Simulation summary

[DFT-LDA] lanthanum cobalt boride (LaCo₄B) (P6/mmm), compare: mixture: DFT-LDA atomic volume = 12.03 Å³ per atom, LDA-calculated formation enthalpy ΔH_f at 0 K = -0.243 eV/atom, largest magnetic moment on any atom from DFT-LDA = 1.46 Bohr magnetons
[DFT-LDA] cerium cobalt boride (CeCoB₄) (Pbam), compare: structure: DFT-LDA atomic volume = 9.46 Å³ per atom, LDA-calculated formation enthalpy ΔH_f at 0 K = -0.555 eV/atom, largest magnetic moment on any atom from DFT-LDA = 0.00 Bohr magnetons
[DFT-LDA] Th-Ni-Ir compound ThNi₂Ir₃ (P6/mmm), compare: mixture: DFT-LDA atomic volume = 15.44 Å³ per atom, LDA-calculated formation enthalpy ΔH_f at 0 K = -0.535 eV/atom